tetragonal ZrTiNi2Ge4 (P4mm); SevenNet-l3i5 (machine-learned potential); heat of formation: -0.61 eV/atom
triclinic HgGe2O5 (P-1); MACE-MPA-0+D3(BJ) (machine-learned potential); heat of formation: -1.50 eV/atom
BaHgIn (C2/m); WC (remark: doubtful: it includes the strain energy of another functional's geometry); heat of formation: -0.67 eV/atom
TiTaIrRu5 (Pmm2); SCAN (remark: doubtful: it includes the strain energy of another functional's geometry); heat of formation: -0.32 eV/atom
orthorhombic HfZrTaNbSn2 (Ama2); PET-OMAD-S (machine-learned potential); heat of formation: -0.39 eV/atom
Nb3C (Cmcm); PET-OMat-S (machine-learned potential); heat of formation: -0.10 eV/atom
monoclinic Cu2Ge2PBi3 (C2); HSE06 hybrid DFT (remark: doubtful: it includes the strain energy of another functional's geometry); heat of formation: 0.14 eV/atom
SbSc3Se6 (P21/m); PET-OMat-S+D3(BJ) (machine-learned potential); heat of formation: -1.32 eV/atom
ZrHf3Se8 (R-3m); rev-vdW-DF2; heat of formation: -1.34 eV/atom
rhombohedral Zr3TaMo8 (R3m); HSE06 hybrid DFT; heat of formation: -0.10 eV/atom
monoclinic CsTlIn2ICl3 (Cm); PET-MAD-S 1.6 (machine-learned potential); heat of formation: -1.23 eV/atom
hexagonal AlNbCN (P-6m2); PET-MAD-S 1.6 (machine-learned potential); heat of formation: -0.76 eV/atom
tetragonal CuPbSeF (P4/nmm); GGA-PBEsol; heat of formation: -1.02 eV/atom
cubic MgRuIrSn (F-43m); RPA@PBEsol (remark: doubtful: it includes the strain energy of another functional's geometry); heat of formation: -0.34 eV/atom
SrCaSSe (R3m); RPA@r2SCAN (remark: doubtful: it includes the strain energy of another functional's geometry); heat of formation: -2.42 eV/atom
Mn4CoNi3 (Fmm2); GGA-PBEsol; heat of formation: -0.07 eV/atom